a free-standing (101) film of 6 cation layers cut from tetragonal (P42/nmc) HfO2, indexed on a 3.6 × 3.6 × 5.2 Å cell, bare, doped with 1 La for Hf and 1 F for O per 45 Å² cell, dopants in the second cation layer by r²SCAN+rVV10 (remark: not checked against measurements; the doped film is only metastable) -> shortest distance from La to F 3.18 Å, mean change in the bond vectors far from the dopants 0.02 Å